{"compound": "ScCN2F", "space_group": "Cmcm", "method": "DFT (PBEsol)", "formation energy from the elements [eV per atom]": -1.57}
{"compound": "caesium nitrite (CsNO2)", "space_group": "Cm", "method": "DFT-LDA", "remark": "doubtful", "harmonic average of the effective mass of holes over crystal directions [m₀]": 2.906}
{"compound": "Co4PdPt3", "space_group": "I4/mmm", "method": "MACE-MPA-0 (machine-learned potential)", "ΘD (elastic) [K]": 378.4}
{"compound": "HfTaSeTe3", "space_group": "P1", "method": "rVV10", "mean density of states in a window of roughly ±0.4 eV centred on EF [states/eV per atom]": 0.523, "highest Gamma-point phonon wavenumber of the calculated cell [cm⁻¹]": 200.9}
{"compound": "ordered CsBeBr1.5Cl1.5", "space_group": "P1", "method": "r²SCAN+D4", "remark": "doubtful", "harmonic average of the effective mass of holes over crystal directions [m₀]": 4.622}
{"compound": "Ni3RhZr8 intermetallic", "space_group": "P422", "method": "HSE06 hybrid DFT", "cell volume per atom [Å^3/atom]": 18.6}
{"compound": "AlSCl", "space_group": "P2_1/m", "method": "HSE06+BSE", "exciton binding energy (lowest direct state) [eV]": 1.042, "energy of the first bright exciton [eV]": 4.364, "refractive index at λ = 589 nm from the Bethe–Salpeter equation": 1.956}
{"compound": "ruthenium monoboride (RuB)", "space_group": "P6_3/mmc", "method": "r2SCAN meta-GGA", "cell volume per atom [Å^3/atom]": 10.1}